First-principles data

crystal & symmetry & method & mean atomic volume [Å^3/atom] \\
\hline
orthorhombic CoSnO₄ & Pbcn, orthorhombic & r²SCAN+U & 10.7 \\